Computed values

According to DFT-PBEsol, PbCaTi2O6 (Pmm2) has an E_form of -2.77 eV/atom.

At the DFT-PBEsol level, rock-salt VN (Fm-3m) shows an E_form of -1.21 eV/atom. In experiments on it, the formation enthalpy is -52 kcal/mol (298 K).

At the MACE-MPA-0 (machine-learned potential) level, an ultrathin sheet of ReWS3Se shows an E_form of -0.57 eV/atom.

At the DFT (LDA) level, SnHfGa2Cu2O8 (Imm2) (remark: doubtful: it includes the strain energy of another functional's geometry) shows an E_form of -2.00 eV/atom.

According to SevenNet-0 (machine-learned potential), ordered Sn0.75Si0.25O2 (R-3) has an E_form of -1.73 eV/atom.

According to optB86b-vdW, Sn2CaPbO6 (P4/mmm) (remark: doubtful: it includes the strain energy of another functional's geometry) has an E_form of -1.94 eV/atom.

At the MACE-MPA-0 (machine-learned potential) level, HfZrTi2S8 (Pmm2) shows an E_form of -1.27 eV/atom.

According to DFT-PBEsol, ThCr2Si2-type Pd2BaAs2 (started as I4/mmm) has an E_form of -0.79 eV/atom.

According to PW91, Pb4GeSe3Te2 (Cm) (remark: doubtful: it includes the strain energy of another functional's geometry) has an E_form of -0.42 eV/atom.

According to DFT-PBE, Ga4As3P (P-43m) has an E_form of -0.36 eV/atom.

According to SevenNet-l3i5 (machine-learned potential), LaPb2TaO6 (Amm2) has an E_form of -2.26 eV/atom.

According to optB88-vdW, NbTiSe2Te2 (Pm) has an E_form of -0.78 eV/atom.

At the DFT-PBE level, In4Al2B2Sb3As5 (Pm) (remark: doubtful: it includes the strain energy of another functional's geometry) shows an E_form of 0.02 eV/atom.

According to PBE+D3(BJ), ordered W0.25Mo0.75Se2 (Imm2) has an E_form of -0.65 eV/atom.

According to PET-OMat-S (machine-learned potential), TaCrMo2P4 (Pmm2) has an E_form of -0.65 eV/atom.

At the DFT-PBEsol level, Mn2OS (R-3m) (remark: doubtful: it includes the strain energy of another functional's geometry) shows an E_form of -0.74 eV/atom.

At the DFT-PBE level, NiCoMo (I4mm) shows an E_form of 0.06 eV/atom.

At the PET-MAD-S 1.6 (machine-learned potential) level, LaTe (P63/mmc) shows an E_form of -1.76 eV/atom. In the lab, LaTe (Fm-3m) shows a formation enthalpy of -279.2 kJ/mol (298 K, Knudsen effusion mass spectrometry).

At the DFT-PBE level, TlBiTeSe (C2/m) shows an E_form of -0.37 eV/atom.

According to DFT-PBE, GaScY2N4 (R3m) (remark: doubtful: it includes the strain energy of another functional's geometry) has an E_form of -1.25 eV/atom.

At the WC level, Al6GaPAs6 (Imm2) (remark: doubtful: it includes the strain energy of another functional's geometry) shows an E_form of -0.47 eV/atom.

According to MACE-MPA-0 (machine-learned potential), NiCoFeMn (P2/m) has an E_form of 0.04 eV/atom.

At the vdW-DF-cx level, MoHfTi2Si4 (Pmm2) shows an E_form of -0.43 eV/atom.

According to MACE-MPA-0 (machine-learned potential), Sn2CdPb3S6 (Cmmm) has an E_form of -0.48 eV/atom.